Task: estimate the r2SCAN meta-GGA result for FeMn3S4 in P-43m.
Answer: electric field gradient Vzz at Mn -2.92 ×10²¹ V/m², ηQ(Mn) 0.00, absolute value of the nuclear quadrupole coupling constant of manganese 23.3 MHz, highest zero-field quadrupole resonance frequency of the Mn nuclei 6.99 MHz, electric field gradient Vzz at Fe -12.2 ×10²¹ V/m² and ηQ(Fe) 0.00